Simulation summary

Compound  Space group  Case  Method  Remark  Result
gas-phase reaction MoOCl4 + Si(CH3)(OSiH3)3 → MoO(CH3)Cl3 + SiCl(OSiH3)3  -  second reactant: a molecular model of a methyl; surface modeled: a low-k organosilicate  r²SCAN-D4//ωB97X-D3(BJ)  not checked against measurements  Δ_rH(298 K) 7.7 kJ mol⁻¹
low quartz (SiO2)  -  hafnium substituting for silicon adjacent to fluorine in an interstitial position (Hf_Si–F_i), charge state -1  r2SCAN meta-GGA  -  mean Bader charge per atom for 2 O atoms lying 2.1 Å from the defect center -1.46 e; QTAIM charge of a single O atom 2.4 Å away from the defect centre -1.46 e; QTAIM charge of a single Si atom 2.8 Å away from the defect centre 3.21 e; partial charge q from Bader analysis of one O atom 3.0 Å away from the defect center, the lower in signed value of 2 types there -1.62 e; O QTAIM charge (single atom, 3.0 Å from the defect centre, higher-valued of 2 site types there) -1.48 e; QTAIM charge of a single Si atom 3.0 Å away from the defect centre 3.22 e
a free-standing (100) film of 6 cation layers cut from non-polar orthorhombic (Pbcn) ZrO2  -  indexed on a 5.0 × 5.6 × 5.2 Å cell, with 1 H2O taken up on each face per 29 Å² cell  one-shot HSE06 on r²SCAN+rVV10 orbitals and geometries  not checked against measurements; the Pbcn crystal isn't quite a minimum; sensitive to the arrangement of H; the k-mesh can miss a band edge  EA (bulk band edge, mean of both faces) 1.66 eV
aqueous [Fe(CH2N4)(OH)(H2O)4]²⁺  -  octahedral, sextet, ligand bound by 1 ring N, protonated at ring N; ligand, in any protonation state: tetrazolate  B3LYP-D4/C-PCM with no outer waters  -  max. harmonic vib. freq. 3812 cm^-1
the reaction CO2* → CO* + O* on Mo(110) precovered with 5.3 C per nm²  -  1.12 nm² cell  r²SCAN+rVV10//rev-vdW-DF2  the same calculation in rev-vdW-DF2 missed its lab check on clean surfaces' barriers; the surface itself rearranges; the layer rearranges into a lower form than its reference; the layer has a lower arrangement that the search missed  reverse E_a relative to isolated adsorbed products 2.00 eV
complex of Rh(PF3)2 with SiH3Cl produced in the gas-phase abstraction reaction between RhCl(PF3)2 and SiH3  -  S = 1/2  ωB97X-D3(BJ)  -  Rh–Cl distance (bond broken in the reaction) 3.89 Å; bond order (Mayer) of the Rh–Cl bond broken on going from reactants to products 0.03; separation of the silicon and chlorine atoms between which the reaction forms a bond 2.04 Å; Mayer bond index of the Si-Cl bond that the reaction creates 1.18
bare Ir(111)  -  surface Ir atom (bonded to 9 Ir, and to Al of the adsorbate; level with the adsorbate-free surface's top heavy atom) beside intact adsorbed AlMe2(OiPr), coverage 0.98 per nm²  PBEsol ΔSCF on r²SCAN+rVV10 geometries  its lab check passed, but had no case like this; partly dissociated, with a bond stretched by over 18%  E_B(Ir 4f7/2) (E_F = 0, calibrated to one experimental line) 60.29 eV; Ir 4f7/2 relative binding energy (substrate line set to zero) -0.51 eV
C  Fd-3m  under a constant hydrostatic tension of 2 GPa, in shear on (111) along [11-2], other stresses relaxed, stress and strain counted from the hydrostatic state  r2SCAN meta-GGA  on a k-mesh that may miss the band edges  calculated bandgap under a shear strain of 17.5% 0.50 eV; calculated bandgap under a shear strain of 21% 0.00 eV; calculated bandgap under a shear strain of 24.5% 0.00 eV; calculated bandgap under a shear strain of 28% 0.00 eV; calculated bandgap under a shear strain of 30.2% 0.00 eV; calculated bandgap under a shear strain of 31.5% 0.00 eV
HfZrO4  Pc, monoclinic  yttrium substituting for zirconium adjacent to hydrogen in an interstitial position (Y_Zr–H_i), polar orthorhombic phase, Hf and Zr in alternate (001) planes, charge -2, C1 symmetry, local vibrational mode: the highest of 3  HSE06 at r²SCAN's lattice  -  harmonic vibrational frequency (96-site supercell, single k-point) 1454 cm^-1
bcc Mo(110) / Zr-terminated CrB-type ZrSi(010) junction  -  ordered bottom → top, 12:6 lateral supercell, strained ≤1.7%, close-packed directions in parallel  RPBE  the same calculation in r2SCAN missed its lab check; an idealized interface  W_ad of the Mo/ZrSi interface with Mo below 2.83 J/m²
gas-phase reaction BH3(py) → BH3 + pyridine  -  py: pyridine  CCSD(T)//PBE0-D3(BJ)  -  DH_298 (bond dissociation enthalpy) 134.0 kJ mol⁻¹
gaseous iPrCpH⁺  -  doublet, cation of: 1-isopropylcyclopentadiene  ωB97X-D3(BJ)  -  r_min(C–H bond) 1.092 Å; largest carbon–hydrogen bond length 1.106 Å; shortest carbon–carbon bond length 1.395 Å; longest C–C bond distance 1.555 Å